tetragonal BaC2 (space group I4/mmm) / r2SCAN / net magnetic moment: 0.00 μB/atom
Ti2Ni2In (space group P42/mnm) / r2SCAN / net magnetic moment: 0.00 μB/atom
Tl4ZnTe3 (space group Iba2) / r2SCAN+rVV10 / net magnetic moment: 0.00 μB/atom
U4CPS2 (space group R-3m) / r2SCAN (remark: the magnetic order is undecided) / net magnetic moment: 0.08 μB/atom
CoZn (space group Fd-3m) / r2SCAN / net magnetic moment: 0.00 μB/atom
Ag2In2Te3S (space group C2) / HSE06 / net magnetic moment: 0.00 μB/atom
LiMn2AsN (space group P4/mmm) / r2SCAN / net magnetic moment: 0.00 μB/atom
LiAgIn2Te4 (space group P-42c) / r2SCAN / net magnetic moment: 0.00 μB/atom
Rb2WAs2 (space group Ibam) / r2SCAN / net magnetic moment: 0.00 μB/atom
K5Au4O8F (space group Pmmm) / r2SCAN / net magnetic moment: 0.00 μB/atom
SiH2Cl2 (space group Cmc21) / r2SCAN+D4 / net magnetic moment: 0.00 μB/atom
Ca2ZrAu3Sn3 (space group Imm2) / r2SCAN / net magnetic moment: 0.00 μB/atom
CsLi2Cl3 (space group P-4m2) / r2SCAN+rVV10 / net magnetic moment: 0.00 μB/atom
Ag3Zn4Fe3S10 (space group Pmm2) / r2SCAN / net magnetic moment: 0.00 μB/atom
BaSbO2(OH)3 (space group C2/m) / r2SCAN+rVV10 / net magnetic moment: 0.00 μB/atom
KAsF6 (space group R-3m) / r2SCAN0 / net magnetic moment: 0.00 μB/atom
NiO(OH) (space group Cm) / r2SCAN+rVV10 (remark: the magnetic order is undecided) / net magnetic moment: 0.25 μB/atom
Co2GeO4 (space group Fd-3m) / r2SCAN+U / net magnetic moment: 0.00 μB/atom
Gd2S3 (space group Pnma) / HSE06 / net magnetic moment: 0.00 μB/atom
CoOs3As8 (space group P2/m) / r2SCAN / net magnetic moment: 0.00 μB/atom
MgZrF6 (space group Cmcm) / r2SCAN / net magnetic moment: 0.00 μB/atom
Ca5Rh9Si4 (space group R-3m) / r2SCAN / net magnetic moment: 0.00 μB/atom
I5Br2Cl (space group P1) / r2SCAN+D4 / net magnetic moment: 0.00 μB/atom
NaAgBi2S4 (space group P2/m) / r2SCAN / net magnetic moment: 0.00 μB/atom